Calculations on Ru3Al (Fm-3m) (constrained to the Fe3Al lattice) with PBEsol+DMFT yield a maximum PM-phase persistent d-shell moment of 0.500 μB, an instantaneous d-shell moment (maximum over sites) of 1.635 μB and a quasiparticle mass enhancement of 1.501. Calculations on AgCuAsO4 (I-4) ([100]–[001] shear strain: +4.5%) with PBEsol+DMFT yield a maximum PM-phase persistent d-shell moment of 0.888 μB and an instantaneous d-shell moment (maximum over sites) of 0.961 μB. With PBEsol+DMFT, we obtain for bcc molybdenum (-3% strain applied along the [001] axis) a maximum PM-phase persistent d-shell moment of 0.030 μB, an instantaneous d-shell moment (maximum over sites) of 1.745 μB and a quasiparticle mass enhancement of 1.101. Calculations on Ir2Ni (Immm) with PBEsol+DMFT yield a maximum PM-phase persistent d-shell moment of 0.112 μB, an instantaneous d-shell moment (maximum over sites) of 1.045 μB and a quasiparticle mass enhancement of 1.176. With PBEsol+DMFT, we obtain for VAl (R-3m) a maximum PM-phase persistent d-shell moment of 0.399 μB, an instantaneous d-shell moment (maximum over sites) of 1.916 μB and a quasiparticle mass enhancement of 1.373. With PBEsol+DMFT, we obtain for LuNi4Ge (F-43m) a maximum PM-phase persistent d-shell moment of 0.107 μB, an instantaneous d-shell moment (maximum over sites) of 1.018 μB and a quasiparticle mass enhancement of 1.454. With PBEsol+DMFT, we obtain for RhPtAl2 (Fm-3m) a maximum PM-phase persistent d-shell moment of 0.117 μB, an instantaneous d-shell moment (maximum over sites) of 1.108 μB and a quasiparticle mass enhancement of 1.089. Calculations on YIrNiP2 (I-4m2) with PBEsol+DMFT yield a maximum PM-phase persistent d-shell moment of 0.122 μB, an instantaneous d-shell moment (maximum over sites) of 0.976 μB and a quasiparticle mass enhancement of 1.153. Calculations on NiSn (P63/mmc) (-1.5% strain applied along the [0001] axis) with PBEsol+DMFT yield a maximum PM-phase persistent d-shell moment of 0.041 μB, an instantaneous d-shell moment (maximum over sites) of 0.970 μB and a quasiparticle mass enhancement of 1.198. Calculations on Hf2Nb2CN3 (Cmmm) with PBEsol+DMFT yield a maximum PM-phase persistent d-shell moment of 0.116 μB, an instantaneous d-shell moment (maximum over sites) of 1.616 μB and a quasiparticle mass enhancement of 1.079. Calculations on Ti3Cu2Zn (P4/mmm) (on the lattice of Sc3Cu2Zn) with PBEsol+DMFT yield a maximum PM-phase persistent d-shell moment of 0.753 μB, an instantaneous d-shell moment (maximum over sites) of 1.821 μB and a quasiparticle mass enhancement of 1.697. Calculations on Hf3VN (Pm-3m) with PBEsol+DMFT yield a maximum PM-phase persistent d-shell moment of 1.110 μB, an instantaneous d-shell moment (maximum over sites) of 2.240 μB and a quasiparticle mass enhancement of 1.690. With PBEsol+DMFT, we obtain for WRuCoNi (Pmmm) ((001) biaxial strain, ε = +2%) a maximum PM-phase persistent d-shell moment of 0.432 μB, an instantaneous d-shell moment (maximum over sites) of 1.517 μB and a quasiparticle mass enhancement of 1.562. Calculations on WRu3Si2 (P4/mmm) with PBEsol+DMFT yield a maximum PM-phase persistent d-shell moment of 0.062 μB, an instantaneous d-shell moment (maximum over sites) of 1.447 μB and a quasiparticle mass enhancement of 1.062. With PBEsol+DMFT, we obtain for Cu3Au-type PtNi3 ((110) biaxial strain, ε = -2%) a maximum PM-phase persistent d-shell moment of 0.311 μB, an instantaneous d-shell moment (maximum over sites) of 1.053 μB and a quasiparticle mass enhancement of 1.940. Calculations on LiScRhSb (F-43m) with PBEsol+DMFT yield a maximum PM-phase persistent d-shell moment of 0.000 μB and an instantaneous d-shell moment (maximum over sites) of 1.125 μB.